{"formula": "ordered Zr0.5Ti1.5C", "sg": "P-3m1, No. 164", "xc": "DFT-r2SCAN", "imaginary part of the interband dielectric function at 3 eV": 12, "imaginary part of the interband dielectric function at 5 eV": 11}
{"formula": "B4MgSc", "sg": "Immm, No. 71", "xc": "DFT-r2SCAN", "imaginary part of the interband dielectric function at 0.5 eV": 7.1, "imaginary part of the interband dielectric function at 0.75 eV": 8.6, "imaginary part of the interband dielectric function at 1 eV": 11, "imaginary part of the interband dielectric function at 1.25 eV": 16, "imaginary part of the interband dielectric function at 1.5 eV": 21, "imaginary part of the interband dielectric function at 2 eV": 14}